Formula	Space group	Method	Result
Ba3LaY2Cu6O14	Fmm2	HSE06 hybrid DFT	max abs(m) in Cu atomic spheres 0.68 μ_B
NaScCu2P2	P-3m1	r2SCAN meta-GGA	shortest Cu–P distance 2.25 angstrom; shortest Sc–P distance 2.80 angstrom; shortest Na–Cu distance 3.08 angstrom
Pt3In2Bi	Cmcm	r2SCAN meta-GGA	density of electronic states at εF 0.38 per eV per atom
YNiO3	Pnma	r2SCAN+U	ρ_calc 6.12 g cm⁻³